Computed values

r2SCAN ΔSCF run on reduced-density amorphous InGaZnO4 (ρ = 5.24 g cm⁻³), O atom (neighbours Ga at 1.83 Å (which has 4 O), Zn at 1.90 Å (3 O), In at 2.07 Å (6 O); 2.95 Å from the defect) at an O vacancy holding one H (charge -1; as H on metal; the missing O was bonded to 2 Ga and 2 Zn; nearest metals Ga at 1.8 Å, Zn at 2.5 Å, Ga at 2.9 Å, In at 3.3 Å and Zn at 3.5 Å) (remark: not checked against measurements; a learned potential made the glass; it may ionize in a larger cell; metals trap two of the electrons, and in HSE06 such forms are almost never as stable as charge +1; includes a lasting rearrangement of the glass; without the cell's charged background, about 0.2 eV higher per unit of positive charge) finished: O 1s core-level binding energy shift relative to the O average in the defect-free film = -0.52 eV
HSE06 ΔSCF on r2SCAN geometries run on quartz (O2Si) (No. 154), S_O–As_Si center, charge +1, atom: O with 1 Si at 1.68 Å and 1 As at 1.69 Å, 1.7 Å from the defect (remark: such values missed their lab check) finished: binding-energy shift of the O 1s photoemission peak from its position in the defect-free material = 1.75 eV